First-principles data

Task: estimate the HSE06 hybrid DFT result for a pair made of zirconium-site strontium and zirconium-site silicon in monoclinic zirconium dioxide (P2_1/c, #14) (lowest-energy configuration for each charge state) (remark: not checked against measurements).
Answer: V_rel (q = -2, E_F = VBM) 18.1 Å³, relaxation volume of the defect with charge -2, electron chemical potential at the CBM 19.2 Å³, sensitivity of the defect formation energy to biaxial tensile strain in the (001) plane, charge state -2, electron chemical potential at the VBM -165 meV/% and formation energy change per unit tensile strain under [100] uniaxial stress, q = -2, E_F at the valence band maximum -132 meV/%

Q: What does DD-r2SCAN give for tin-site tantalum in tetragonal rutile stannic oxide (lowest-energy configuration for each charge state) (remark: not checked against measurements)?
A: The V_rel (q = +1, E_F = VBM) is -2.0 Å³, the relaxation volume of the defect with charge +1, electron chemical potential at the CBM is 6.6 Å³, the sensitivity of the defect formation energy to biaxial tensile strain in the (001) plane, charge state +1, electron chemical potential at the VBM is 31 meV/% and the formation energy change per unit tensile strain under [100] uniaxial stress, q = +1, E_F at the valence band maximum is 6 meV/%.

Task: estimate the r2SCAN meta-GGA result for a pair made of gallium-site magnesium and nitrogen-site arsenic in gallium(III) nitride (lowest-energy configuration for each charge state) (remark: not checked against measurements).
Answer: relaxation volume of the defect with charge 0 18.5 Å³, slope of the defect formation energy versus biaxial strain in the (001) plane (tensile positive) for charge state 0 -473 meV/% and formation energy change per unit tensile strain under [100] uniaxial stress, defect charge 0 -160 meV/%

Task: estimate the DD-r2SCAN result for a pair made of the nickel interstitial and substitutional zinc in silicon (lowest-energy configuration for each charge state).
Answer: V_rel (q = -1, E_F = VBM) 7.1 Å³, relaxation volume of the defect with charge -1, electron chemical potential at the CBM 9.8 Å³, minimum dE_f/dε over defect orientations for biaxial tensile strain in the (001) plane, q = -1, E_F at the VBM -69 meV/%, biaxial strain coefficient of the defect formation energy ((001) plane, tensile positive), highest value over all orientations, charge state -1, Fermi energy at the valence-band edge -29 meV/%, lowest slope of formation energy vs. tensile strain among defect orientations, uniaxial stress along [110], charge -1, Fermi level at the valence band maximum -54 meV/% and max. dE_f/dε over orientations (uniaxial stress ∥ [110], tensile ε > 0, q = -1, E_F = E_VBM) 26 meV/%

Q: What does DD-r2SCAN give for N on O's site next to N on O's site in α-quartz SiO2 (P3221) (in its lowest form at each charge) (remark: depends on the cell's size; not checked against measurements)?
A: The V_rel (q = +1, E_F = VBM) is -31.1 Å³ and the relaxation volume of the defect with charge +1, electron chemical potential at the CBM is -10.5 Å³.

Task: estimate the DD-r2SCAN result for La on Al's site next to Zr on Al's site in alpha-Al2O3 (R-3c) (in its lowest form at each charge) (remark: not checked against measurements).
Answer: relaxation volume of the defect with charge 0 30.7 Å³

Q: What does DD-r2SCAN give for a pair made of copper-site zinc and copper-site sodium in cuprite copper(I) oxide (lowest-energy configuration for each charge state) (remark: not checked against measurements)?
A: The V_rel (q = -1, E_F = VBM) is 4.0 Å³, the relaxation volume of the defect with charge -1, electron chemical potential at the CBM is 0.7 Å³, the minimum dE_f/dε over defect orientations for biaxial tensile strain in the (001) plane, q = -1, E_F at the VBM is -16 meV/%, the biaxial strain coefficient of the defect formation energy ((001) plane, tensile positive), highest value over all orientations, charge state -1, Fermi energy at the valence-band edge is -3 meV/%, the lowest slope of formation energy vs. tensile strain among defect orientations, uniaxial stress along [110], charge -1, Fermi level at the valence band maximum is -14 meV/% and the max. dE_f/dε over orientations (uniaxial stress ∥ [110], tensile ε > 0, q = -1, E_F = E_VBM) is 5 meV/%.

Q: What does r2SCAN (VASP) give for Pb_Au at the (111) CTB in gold (Fm-3m, #225)?
A: The defect relaxation volume away from the fault, in the bulk-like region is 10.0 Å³.